r2SCAN+rVV10 predicts that Na3Ce2PuTe6 [C2/m] has a distance between the nearest plutonium and tellurium atoms of 3.15 Å, a distance between the nearest cerium and tellurium atoms of 3.19 Å and a distance between the nearest sodium and tellurium atoms of 3.23 Å.